First-principles data

MoSb₄Zr (space group Cm, monoclinic) by r²SCAN => partial DOS of Zr 4d states at EF per eV and Zr atom 0.12, partial DOS of Mo 4d states at EF per eV and Mo atom 0.12, partial DOS of Sb 5s states at EF per eV and Sb atom 0.003, partial DOS of Sb 5p states at EF per eV and Sb atom 0.037
Rh₂Sn₄Y (space group Pnma, orthorhombic) by r²SCAN => partial DOS of Y 4d states at EF per eV and Y atom 0.37, partial DOS of Rh 4d states at EF per eV and Rh atom 0.27, partial DOS of Sn 5s states at EF per eV and Sn atom 0.052, partial DOS of Sn 5p states at EF per eV and Sn atom 0.17
NiSc₅Te₂ (space group Pbam, orthorhombic) by r²SCAN => partial DOS of Sc 3d states at EF per eV and Sc atom 1.04, partial DOS of Ni 3d states at EF per eV and Ni atom 0.41, partial DOS of Te 5s states at EF per eV and Te atom 0.007, partial DOS of Te 5p states at EF per eV and Te atom 0.067
CoRuTiZn (space group P4mm, tetragonal) by r²SCAN => partial DOS of Ti 3d states at EF per eV and Ti atom 0.40, partial DOS of Co 3d states at EF per eV and Co atom 0.67, partial DOS of Ru 4d states at EF per eV and Ru atom 0.49, partial DOS of Zn 3d states at EF per eV and Zn atom 0.024
MoSi₄Ti (space group C2/m, monoclinic) by r²SCAN => partial DOS of Ti 3d states at EF per eV and Ti atom 0.81, partial DOS of Mo 4d states at EF per eV and Mo atom 0.34, partial DOS of Si 3p states at EF per eV and Si atom 0.12
AlRhSc₄Zn₂ (space group R3̄m, rhombohedral) by r²SCAN => partial DOS of Sc 3d states at EF per eV and Sc atom 0.74, partial DOS of Rh 4d states at EF per eV and Rh atom 0.20, partial DOS of Zn 3d states at EF per eV and Zn atom 0.018, partial DOS of Al 3p states at EF per eV and Al atom 0.29
Hf3P (space group P42/n) by r²SCAN => partial DOS of Hf 5d states at EF per eV and Hf atom 0.63, partial DOS of P 3p states at EF per eV and P atom 0.058
Sc₂Zn₉Zr (space group R3̄m, rhombohedral) by r²SCAN => partial DOS of Sc 3d states at EF per eV and Sc atom 1.34, partial DOS of Zr 4d states at EF per eV and Zr atom 1.65, partial DOS of Zn 3d states at EF per eV and Zn atom 0.014
InMg₅Rh₆ (space group Immm, orthorhombic) by r²SCAN => partial DOS of Rh 4d states at EF per eV and Rh atom 0.54, partial DOS of In 5s states at EF per eV and In atom 0.075, partial DOS of In 5p states at EF per eV and In atom 0.38
Hf₄N₈ScZr₃ (space group R3̄m, rhombohedral) by r²SCAN => partial DOS of Sc 3d states at EF per eV and Sc atom 0.41, partial DOS of Hf 5d states at EF per eV and Hf atom 0.41, partial DOS of Zr 4d states at EF per eV and Zr atom 0.62, partial DOS of N 2p states at EF per eV and N atom 0.10
B₂RuTa₂ (space group P4/mnc, tetragonal) by r²SCAN => partial DOS of Ta 5d states at EF per eV and Ta atom 0.60, partial DOS of Ru 4d states at EF per eV and Ru atom 0.71, partial DOS of B 2p states at EF per eV and B atom 0.091
MoZn₅Zr₆ (space group Cmmm, orthorhombic) by r²SCAN => partial DOS of Zr 4d states at EF per eV and Zr atom 0.93, partial DOS of Mo 4d states at EF per eV and Mo atom 0.33, partial DOS of Zn 3d states at EF per eV and Zn atom 0.014
TmAuAl (space group Pnma) by r²SCAN => partial DOS of Tm 5d states at EF per eV and Tm atom 0.73, partial DOS of Au 5d states at EF per eV and Au atom 0.076, partial DOS of Al 3p states at EF per eV and Al atom 0.38
SrZnGe (space group P63/mmc) by r²SCAN => partial DOS of Sr 4d states at EF per eV and Sr atom 0.32, partial DOS of Zn 3d states at EF per eV and Zn atom 0.007, partial DOS of Ge 4s states at EF per eV and Ge atom 0.006, partial DOS of Ge 4p states at EF per eV and Ge atom 0.19
La3Ni4In7 (space group C2/m) by r²SCAN => partial DOS of La 5d states at EF per eV and La atom 0.73, partial DOS of La 4f states at EF per eV and La atom 0.081, partial DOS of Ni 3d states at EF per eV and Ni atom 0.45, partial DOS of In 5s states at EF per eV and In atom 0.050, partial DOS of In 5p states at EF per eV and In atom 0.40
Ag₄BiMg (space group F4̄3m, cubic) by r²SCAN => partial DOS of Ag 4d states at EF per eV and Ag atom 0.040, partial DOS of Bi 6s states at EF per eV and Bi atom 0.053, partial DOS of Bi 6p states at EF per eV and Bi atom 0.60
Sc2ZrCo9 (space group R-3m) by r²SCAN => partial DOS of Sc 3d states at EF per eV and Sc atom 0.48, partial DOS of Zr 4d states at EF per eV and Zr atom 0.84, partial DOS of Co 3d states at EF per eV and Co atom 1.11
Zn7Al (space group I4/mmm) by r²SCAN => partial DOS of Zn 3d states at EF per eV and Zn atom 0.010, partial DOS of Al 3p states at EF per eV and Al atom 0.33
GaIrLaY (space group Amm2, orthorhombic) by r²SCAN => partial DOS of La 5d states at EF per eV and La atom 0.88, partial DOS of La 4f states at EF per eV and La atom 0.093, partial DOS of Y 4d states at EF per eV and Y atom 0.66, partial DOS of Ir 5d states at EF per eV and Ir atom 0.38, partial DOS of Ga 4s states at EF per eV and Ga atom 0.016, partial DOS of Ga 4p states at EF per eV and Ga atom 0.61
AgRu₂Y₄ (space group R3̄m, rhombohedral) by r²SCAN => partial DOS of Y 4d states at EF per eV and Y atom 0.56, partial DOS of Ru 4d states at EF per eV and Ru atom 0.26, partial DOS of Ag 4d states at EF per eV and Ag atom 0.020
TaNbAuC (space group R3m) by r²SCAN => partial DOS of Ta 5d states at EF per eV and Ta atom 0.87, partial DOS of Nb 4d states at EF per eV and Nb atom 1.05, partial DOS of Au 5d states at EF per eV and Au atom 0.21, partial DOS of C 2p states at EF per eV and C atom 0.12
Ba₄InP₄ (space group P4₂/nmc, tetragonal) by r²SCAN+rVV10 => partial DOS of Ba 5d states at EF per eV and Ba atom 0.24, partial DOS of In 5s states at EF per eV and In atom 0.001, partial DOS of In 5p states at EF per eV and In atom 0.011, partial DOS of P 3p states at EF per eV and P atom 1.64
PtRhRuW (space group Pmmm, orthorhombic) by r²SCAN => partial DOS of W 5d states at EF per eV and W atom 0.83, partial DOS of Ru 4d states at EF per eV and Ru atom 0.83, partial DOS of Rh 4d states at EF per eV and Rh atom 0.78, partial DOS of Pt 5d states at EF per eV and Pt atom 0.50
Y2Ni3Zn (space group Fmmm) by r²SCAN => partial DOS of Y 4d states at EF per eV and Y atom 0.82, partial DOS of Ni 3d states at EF per eV and Ni atom 0.54, partial DOS of Zn 3d states at EF per eV and Zn atom 0.015